{"compound": "Ge1 Hf2 O8 Zr1", "space_group": "Amm2", "method": "DFT (PBEsol)", "enthalpy of formation [eV/atom]": -3.04}
{"compound": "Hf1 O6 Sn1 Sr2", "space_group": "Fm-3m", "method": "DFT (PBEsol)", "enthalpy of formation [eV/atom]": -2.85}
{"compound": "C9 Ge1 Sn6", "space_group": "R3m", "method": "DFT (PBE)", "enthalpy of formation [eV/atom]": 1.01}
{"compound": "O8 Si3 Ti1", "space_group": "Cmmm", "method": "DFT (PBEsol)", "enthalpy of formation [eV/atom]": -2.84}